Calculated properties

Within vdW-DF3-opt2, bixbyite scandium oxide is found to have a calculated band-gap energy of 3.9 eV. Measurements on it find a band gap of 6.3 eV (bixbyite).